{"formula": "monoclinic ordered AlAs0.25P0.25Sb0.5", "sg": "P2/m", "xc": "PET-MAD-S 1.6 (machine-learned potential)", "ΔH_mix relative to Al2AsSb (R-3m) and Al2PSb (R-3m) [meV per atom]": 5.180}